Simulation summary

Crystal, Theory, Remark, Result
IrF5(ads) → IrF4(ads) + F(ads) on Si-terminated IrSi(011) (axes b < a < c), rev-vdW-DF2, -, "length of the breaking Ir-F bond in the transition state 2.60 Å; imaginary frequency of the transition state (magnitude, rigid slab) 124 cm^-1; net Bader charge of the adsorbate at the transition state -1.91 e; ZPE(TS) − ZPE(reactant state) -0.02 eV"
bond scission of adsorbed IrF3 that gives IrF2* and F* on iridium (111), rev-vdW-DF2, -, "length of the breaking Ir-F bond in the transition state 2.69 Å; imaginary frequency of the transition state (magnitude, rigid slab) 135 cm^-1; net Bader charge of the adsorbate at the transition state -0.69 e; ZPE(TS) − ZPE(reactant state) -0.03 eV"
reaction Al(CH3)2Cl* + IrF6* → Al(CH3)2ClF* + IrF5* on the Al/Ir-terminated IrAl(110) surface, rev-vdW-DF2, further bonds break past the saddle, "length of the breaking Ir-F bond in the transition state 2.27 Å; dTS(Al-F), forming bond 2.48 Å; imaginary frequency of the transition state (magnitude, rigid slab) 41 cm^-1; net Bader charge of the adsorbate at the transition state -1.88 e; ZPE(TS) − ZPE(reactant state) -0.01 eV"